We ran hybrid DFT (HSE06) on the point defect V_Ag^{0} in AgAl2Cu3 in P3m1 (54-atom simulation cell) and found that its near-Fermi-level density of states (DOS, window half-width ≈ 0.4 eV) is 0.230 states/eV per atom.

We ran DFT (r2SCAN) on the point defect S_F (2-fold site) in F5LiTl4 in I4/m (site fraction 1/15) (remark: doubtful: it includes the strain energy of another functional's geometry) and found that its substitution energy E_sub is 5.59 eV.